## β-phase Si3N4(0001), clean and reconstructed, recoil ejection of Si from the surface, single trajectory, Si bonded to 4 N atoms of the slab and 0.61 Å lower than the highest atom, given 19.68 eV of kinetic energy along the outward normal, 1.50 nm² supercell, T = 0 K
r²SCAN molecular dynamics results
magnetic moment within the Si's atomic spheres (at 4.74 fs): 0.00 μB
magnetic moment within the Si's atomic spheres (at 9.93 fs): 0.26 μB
magnetic moment within the Si's atomic spheres (at 14.57 fs): 0.00 μB
magnetic moment within the Si's atomic spheres (at 20.62 fs): 0.02 μB
magnetic moment within the Si's atomic spheres (at 27.5 fs): 0.16 μB
magnetic moment within the Si's atomic spheres (at 34.11 fs): 0.30 μB

## Si(100)-(2×1), with one F on each dimer atom, recoil ejection of Si from the surface, kick along the outward normal to the Si atom, which has 4 Si-Si bonds to the surface and lies 2.71 Å below the highest atom, 1.18 nm² cell at 0 K, one trajectory after a recoil of 13.61 eV
r²SCAN molecular dynamics results
magnetic moment within the Si's atomic spheres (at 5.68 fs): 0.00 μB
magnetic moment within the Si's atomic spheres (at 11.96 fs): 0.00 μB
magnetic moment within the Si's atomic spheres (at 17.87 fs): 0.00 μB
magnetic moment within the Si's atomic spheres (at 25.79 fs): 0.00 μB
magnetic moment within the Si's atomic spheres (at 34.72 fs): 0.02 μB
magnetic moment within the Si's atomic spheres (at 44.52 fs): 0.03 μB